DFT results

CH<sub>3</sub>* dissociation to CH<sub>2</sub>* and H* on NiSi(010) with mixed Ni/Si termination (indexed with b < a < c)
functional: harmonic transition-state theory on optB88-vdW//rev-vdW-DF2
remark: the same calculation in rev-vdW-DF2 missed its lab check on barriers
lg(k<sub>fwd</sub>/s⁻¹) at 200 °C: -2.2
lg(k<sub>fwd</sub>/s⁻¹) at 300 °C: 0.3
lg(k<sub>fwd</sub>/s⁻¹) at 400 °C: 2.2
base-10 logarithm of the per-site reverse rate constant in s⁻¹ at 300 °C and unit coverages: 0.0